Computed values

r²SCAN predicts that the (001) surface of GdGaO3 [Pnma] (ending in O over 2 O and Gd, from the bulk band edges) has an ionization energy of 6.24 eV.

r²SCAN+rVV10 predicts that the (100) surface of Cs2PtCl4 [P4/mmm] (ending in half a plane of Cs over 2 Cl, from the bulk band edges) has an ionization energy of 4.36 eV.

r²SCAN gives the (10-1) surface of Mg3ZnO4 [Cm] (ending in MgZnO2 over Mg2O2, from the bulk band edges) an ionization energy of 6.24 eV.

r²SCAN+rVV10 predicts that the (100) surface of Cd2ZnTe2Se [Cmc21] (ending in CdTe over ZnSe, from the bulk band edges) has an ionization energy of 5.54 eV.

r²SCAN predicts that the (10$\bar{1}$0) Na$_2$O$_4$Os surface [P$\bar{6}$2m, No. 189] (O-terminated, with O and NaOs beneath, from the bulk band edges) has an ionization energy of 5.46 eV.

r²SCAN+rVV10 predicts that the (100) surface of Sr2ScAlSe5 [Cmc21] (ending in half a plane of Sr2ScAlSe5 over Sr2ScAlSe5, from the bulk band edges) has an ionization energy of 5.17 eV.

r²SCAN gives the (100) surface of yavapaiite-type BaGe(PO4)2 [C2/m] (ending in O over O and P, from the bulk band edges) an ionization energy of 9.20 eV.

r²SCAN+U predicts that the (110) surface of Zn2MnTa2O8 [C2/c] (ending in Zn (out of ZnO) over O, O (out of ZnO) and Mn, from the bulk band edges) has an ionization energy of 5.70 eV.

HSE06 predicts that the (110) GaMg$_2$N$_4$Sb surface [Pmn2$_1$, No. 31] (GaN-terminated, with MgN beneath, from the bulk band edges) has an ionization energy of 5.85 eV.

HSE06 predicts that the (120) modified spinel magnesium orthosilicate surface (terminated by 2 O (out of Mg$_4$O$_8$), with Si, Mg$_4$O$_6$ (out of Mg$_4$O$_8$) and Si beneath, from the bulk band edges) has an ionization energy of 7.95 eV.

r²SCAN+rVV10 gives the (010) ordered Cd$_{0.5}$Zn$_{0.5}$Te surface [Cm, No. 8] (CdZnTe$_2$-terminated, with CdZnTe$_2$ beneath, from the bulk band edges) an ionization energy of 5.40 eV.

r²SCAN predicts that the (10-12) surface of Al5C3N [P63/mmc] (ending in half a plane of Al over Al, half a plane of N, C, half a plane of Al and Al, from the bulk band edges) has an ionization energy of 4.01 eV.

HSE06 predicts that the (10-17) surface of Ba2La2ZnW2O12 [R-3] (ending in O over O, O and O, from the bulk band edges) has an ionization energy of 7.39 eV.

r²SCAN predicts that the (100) zinc silicate phase III surface (Zn$_2$O$_2$-terminated, with O beneath, from the bulk band edges) has an ionization energy of 7.08 eV.

HSE06 predicts that the (11$\bar{2}$12) NiO$_8$Se$_2$Sr surface [R$\bar{3}$, No. 148] (terminated by O (out of SrNiSe$_2$O$_6$), with O, SrNiSe$_2$O$_5$ (out of SrNiSe$_2$O$_6$) and O beneath, from the bulk band edges) has an ionization energy of 9.02 eV.

r²SCAN predicts that the (01-12) surface of Ba3Lu4O9 [R32] (ending in BaO over O, from the bulk band edges) has an ionization energy of 3.98 eV.

HSE06 predicts that the (110) ordered Mg$_{0.25}$Cd$_{0.75}$S surface [P$\bar{4}$3m, No. 215] (Cd$_2$S$_2$-terminated, with MgCdS$_2$ beneath, from the bulk band edges) has an ionization energy of 6.95 eV.

r²SCAN predicts that the (010) BaCoN$_3$ surface [C2/m, No. 12] (BaCoN$_3$-terminated, with BaCoN$_3$ beneath, from the bulk band edges) has an ionization energy of 2.78 eV.

HSE06 gives the (110) strontium hexafluorozirconate surface [Cmme, No. 67] (F-terminated, with F and F beneath, from the bulk band edges) an ionization energy of 10.48 eV.

r²SCAN+U+rVV10 predicts that the (013) surface plane of CoMoTeO<sub>6</sub> [P2<sub>1</sub>2<sub>1</sub>2] (top layer a half-occupied layer of O, then a half-occupied layer of Te, O (out of CoO<sub>2</sub>), a half-occupied layer of O, Mo, O, O, a half-occupied layer of O, CoO (out of CoO<sub>2</sub>), a half-occupied layer of Te, CoO<sub>2</sub>, a half-occupied layer of O and Mo, from the bulk band edges) has an ionization energy of 6.49 eV.

r²SCAN predicts that the (001) MgO$_5$Te$_2$ surface [Pbcn, No. 60] (Te-terminated, with O beneath, from the bulk band edges) has an ionization energy of 4.72 eV.

HSE06 predicts that the (001) monoclinic strontium cobalt tungstate surface (terminated by 2 O, with CoW beneath, from the bulk band edges) has an ionization energy of 6.33 eV.

r²SCAN predicts that the (110) N$_2$Sr$_2$Zn surface [I4/mmm, No. 139] (N2Sr2Zn-terminated, with N2Sr2Zn beneath, from the bulk band edges) has an ionization energy of 3.26 eV.

HSE06 predicts that the (112) Cu$_4$Te$_4$Ti surface [I$\bar{4}$2m, No. 121] (Cu-terminated, with 2 Cu, Cu and 4 Te beneath, from the bulk band edges) has an ionization energy of 5.55 eV.